{"formula": "GeNi₂Si", "sg": "No. 26", "xc": "PBE", "near-Fermi-level density of states (DOS, window half-width ≈ 0.2 eV) [states/eV per atom]": 0.275}
{"formula": "SSn", "case": "2D sheet", "xc": "revPBE", "conduction band minimum below the vacuum level [eV]": 3.0}
{"formula": "L12-ordered Au₃Cu", "case": "(111) face, 4.6 Å slab", "xc": "PBE", "near-Fermi-level density of states (DOS, window half-width ≈ 0.2 eV) [states/eV per atom]": 0.319}
{"formula": "Ga₂NP", "sg": "No. 156", "case": "S_N (site 1 of 2), substituted fraction x = 1/8", "xc": "r2SCAN", "substitution energy E_sub [eV]": -0.4}
{"formula": "CCo₂Se", "sg": "No. 31", "case": "(100) face, 4.2 Å slab", "xc": "PBE", "average nearest-neighbour interatomic distance [Å]": 1.891, "distance between the top and bottom atomic planes of the slab [Å]": 3.540, "shortest interatomic distance d_min [Å]": 1.454}
{"formula": "Cr₃Si", "sg": "No. 223", "case": "Cr_Si⁰, supercell size: 32 atoms", "xc": "r2SCAN", "near-Fermi-level density of states (DOS, window half-width ≈ 0.4 eV) [states/eV per atom]": 0.729}
{"formula": "Ge₇Si", "sg": "No. 38", "case": "Sb_Si, substituted fraction x = 1/4", "xc": "PBEsol", "remark": "doubtful", "substitution energy E_sub [eV]": 0.7}
{"formula": "Ga3Nb3N8", "sg": "Pm", "case": "Sn substituting for Ga (site 2 of 3), 1 in 6", "xc": "PBE", "cell parameter a [Å]": 8.221, "b-axis lattice constant [Å]": 3.352, "lattice constant c [Å]": 8.279, "⟨dNN⟩ (dopant site, 4-fold coordination) [Å]": 2.086, "atomic volume change ΔΩ/Ω0 [%]": 1.713}
{"formula": "MgO", "case": "(110) face, 14.9 Å slab", "observed": "MgO (Fm-3m): electron affinity 1 eV", "xc": "r2SCAN+D4", "conduction band minimum below the vacuum level [eV]": 2.1}
{"formula": "B12P6As3Bi2Sb", "sg": "Pm", "xc": "PET-OMAD-S (machine-learned potential)", "arithmetic mean of the Voigt and Reuss shear moduli [GPa]": 95.76, "Hill Young's modulus EH [GPa]": 232.6, "maximum zone-centre phonon frequency ω_max of the modelled cell [cm^-1]": 725.6, "energy relative to the composition-weighted average of B₄P₂AsSb and B₄P₂AsBi in their Pmm2 forms [meV per atom]": 0.367, "ν_VRH": 0.214, "longitudinal wave speed cL in a polycrystal [km/s]": 6.947}
{"formula": "TaWO4", "sg": "Cmmm", "case": "(100) surface, 7.0 Å film", "xc": "PBE", "near-Fermi-level density of states (DOS, window half-width ≈ 0.2 eV) [states/eV per atom]": 0.690}
{"formula": "AsPTa₂", "sg": "No. 44", "xc": "LDA", "near-Fermi-level density of states (DOS, window half-width ≈ 0.2 eV) [states/eV per atom]": 0.144}
{"formula": "MgSiO3", "sg": "C2/m", "case": "(100) surface, 6.3 Å film", "xc": "LAK", "ionisation energy [eV]": 8.1}
{"formula": "ScGaN2", "sg": "Pmmn", "case": "(010) surface, 9.0 Å film", "xc": "MACE-MPA-0 (machine-learned potential)", "surface energy σ [J/m2]": 0.9}
{"formula": "CuPt-ordered GaAlAs2", "sg": "R3m", "case": "(11-20) surface, 12.0 Å film", "xc": "HSE06@PBE", "ionisation energy [eV]": 5.5}
{"formula": "IIn", "case": "2D sheet", "xc": "PBE", "cell parameter a [Å]": 4.941, "average nearest-neighbour interatomic distance [Å]": 3.240, "z_max − z_min of the atomic positions [Å]": 3.444, "mean I–neighbor distance (5 nearest neighbors) [Å]": 3.448}
{"formula": "C₂SiTi", "sg": "No. 156", "case": "(112̄0) face, 8.1 Å slab", "xc": "PBE", "conduction band minimum below the vacuum level [eV]": 3.3}
{"formula": "rock salt PbS", "case": "(110) face, 10.4 Å slab", "observed": "PbS (Fm-3m): electron affinity 4.6 eV (300 K)", "xc": "r2SCAN+rVV10", "conduction band minimum below the vacuum level [eV]": 4.3}
{"formula": "GdGe₂Y", "sg": "No. 38", "case": "(010) face, 4.3 Å slab", "xc": "r2SCAN", "remark": "doubtful", "near-Fermi-level density of states (DOS, window half-width ≈ 0.2 eV) [states/eV per atom]": 0.451, "DOS spin polarization near EF [%]": 9.37}
{"formula": "Te", "sg": "No. 152", "case": "(0001) face, 10.0 Å slab", "xc": "PBE", "remark": "doubtful: it includes the strain energy of another functional's geometry", "surface energy σ [J/m2]": 0.3}
{"formula": "Al₄AsB₄P₆Sb", "sg": "No. 44", "xc": "PET-OMAD-S+D3(BJ) (machine-learned potential)", "longitudinal wave speed cL in a polycrystal [km/s]": 7.216, "polycrystalline transverse sound velocity [km/s]": 3.954, "Debye temperature (elastic) [K]": 517.8}
{"formula": "Al₄CuPt", "sg": "No. 166", "xc": "r2SCAN", "cell parameter a [Å]": 4.118, "lattice constant c [Å]": 20.20}
{"formula": "ZrTiSe4", "sg": "P2/m", "case": "sheet, 3 layers", "xc": "LDA", "work function Φ [eV]": 5.5}
{"formula": "GeSb₂Se₄", "case": "2D sheet", "xc": "rev-vdW-DF2", "remark": "doubtful", "ionisation energy [eV]": 5.0}